First-principles data

According to DFT (r2SCAN), YMgZn2 (#194) has an absorption of a small sphere in water (400 to 700 nm) of 15 μm²/μm³ and an absorption of a small sphere in water (700 to 1350 nm) of 4.7 μm²/μm³.
At the DFT (r2SCAN) level, MoPt7 (#139) shows a log moment slope with log volume of 3.26 and a hydrostatic bulk modulus of 272 GPa.